Pb2InTaO6 in Pmm2; r2SCAN+rVV10; me*: 0.39 m_0
Na4PbO4 in P-1, using the Na4SnO4 cell parameters; DFT-PBE; me*: 0.38 m_0
Tl2ClBr in R-3m; WC (remark: doubtful); me*: 0.31 m_0
Hf2Zr2Se3S5, two-dimensional (2D) nanosheet, isotropic in-plane strain of +3%; DFT-PBE; me*: 0.51 m_0